DFT results

GdNi$_{4}$P$_{2}$ (gadolinium nickel phosphide) (P4$_{2}$/mnm), (100) facet, terminated by a half layer of Gd, with Ni beneath
functional: r2SCAN meta-GGA
half the trace of the surface stress tensor (tensile positive): 1.2 N/m

D019 trititanium aluminide, (0001) facet, Ti$_{3}$Al-terminated, with Ti$_{3}$Al beneath
functional: r2SCAN meta-GGA
half the trace of the surface stress tensor (tensile positive): 1.1 N/m

Cs$_{2}$CrCl$_{4}$ (dicesium chromium tetrachloride) (I4/mmm), (101) facet, terminated by a half layer of Cl, with Cs beneath
functional: r²SCAN+rVV10
half the trace of the surface stress tensor (tensile positive): 0.1 N/m

CoPd$_{3}$ intermetallic (P4/mmm), (100) facet, terminated by a half layer of CoPd, with 2 Pd beneath
functional: r2SCAN meta-GGA
half the trace of the surface stress tensor (tensile positive): 1.4 N/m

Sr4Ru3O10 (Cmce), (001) surface, ending in 3 O over Sr4Ru3O4
functional: r2SCAN meta-GGA
half the trace of the surface stress tensor (tensile positive): 0.2 N/m

KOH (caustic potash) (P2$_{1}$/c), (11$\bar{2}$) facet, H-terminated, with O beneath
functional: r2SCAN meta-GGA
half the trace of the surface stress tensor (tensile positive): 0.3 N/m

Ag4CuF5 (I4/m), (310) surface, ending in F over F and Ag
functional: r2SCAN meta-GGA
half the trace of the surface stress tensor (tensile positive): 0.3 N/m

La2Y2Sn2O (I4/mmm), (001) surface, ending in La over Sn
functional: r2SCAN meta-GGA
half the trace of the surface stress tensor (tensile positive): 0.6 N/m

Sc$_{5}$As$_{4}$Te (Immm), (010) facet, Sc$_{5}$As$_{4}$Te-terminated, with Sc$_{5}$As$_{4}$Te beneath
functional: r2SCAN meta-GGA
half the trace of the surface stress tensor (tensile positive): 1.6 N/m

ScTiN2 (R-3m), (0001) surface, ending in half a plane of Sc over N
functional: r2SCAN meta-GGA
half the trace of the surface stress tensor (tensile positive): 1.6 N/m

hexagonal magnesium boronitride, (11$\bar{2}$0) facet, Mg$_{3}$BN$_{3}$-terminated, with Mg$_{3}$BN$_{3}$ beneath
functional: r2SCAN meta-GGA
half the trace of the surface stress tensor (tensile positive): 0.0 N/m

YScIr$_{2}$ intermetallic (P4/mmm), (102) facet, Ir-terminated, with YSc beneath
functional: r2SCAN meta-GGA
half the trace of the surface stress tensor (tensile positive): 2.6 N/m